Calculated properties

optB88-vdW gives cubic In₂NSc₆ (Fm-3m, cubic) a N(E) within ~0.4 eV of EF of 0.922 states/eV per atom.
GGA-PBEsol predicts that Ta substituting for Ti in TiIrGe (P63/mmc) (1 in 12) has a N(E) within ~0.4 eV of EF of 0.606 states/eV per atom.